Calculated properties

crystal; symmetry; functional; size of the longitudinal piezoelectric coefficient d along c [pC/N]
NaMgSb; F-43m, #216; r²SCAN, for one domain at 0 K; 0.0